First-principles data

Q: What does r2SCAN+D3(BJ) give for a v_Cu⁰ center (site 1 of 2) in monoclinic YPd₆Cu₆ [No. 12] (26-atom supercell, referenced to the pure elements)?
A: The formation energy is 1.4 eV.

Q: What does HSE give for orthorhombic Ba₂Pt₄AsP [No. 22]?
A: The volume is 27 Å³/atom.

Q: What does LDA give for tetragonal TaVPt₆ [No. 123]?
A: The density of states within about 0.4 eV of the Fermi level is 0.822 states/eV per atom, the spin polarisation near the Fermi level is 70.04 % and the largest spin moment on one atom is 1.815 μB.

Task: estimate the HSE result for a P_Sb⁰ center (next to 3 Al and 1 Ga) in trigonal GaAl₂PSb₂ [No. 156] (54 atoms per supercell).
Answer: theoretical widest gap near the Fermi level 0.408 eV and theoretical gap between filled and empty levels 0.408 eV